Computed values

formula & symmetry & case & method & q_Bader(Na) [e] & atomic magnetic moment of sodium [Bohr magnetons] & V_rel [Å^3] & shortest Na-C interatomic distance [Å] \\
\hline
TiC (titanium monocarbide) & Fm-3m & Na_Ti defect & r²SCAN & 0.79 & 0 & 5.1 & 2.28 \\